According to GGA-PBEsol, the band of the O-H stretch of weakly hydrogen-bonded OH bonded to Si (one mode per cell) at the reacting site before the step O-SiMe3* + GaMe3 → O-GaMe2* + SiMe4 (earlier: SiMe3(NMe2) binds at O-H and loses NMe2 as HNMe2) on SiO2(101) (α-cristobalite, 4.9 single silanols/nm²) (simulation cell of 1.6 nm²) (remark: not checked against measurements) has a surface-normal component of the infrared intensity per cell of 0.6 km/mol.